DFT results

CH3CH2CHC on Rh(111) | rev-vdW-DF2 | shortest bond from adsorbate C to surface Rh 1.97 Å | longest C-C bond length within the adsorbate 1.53 Å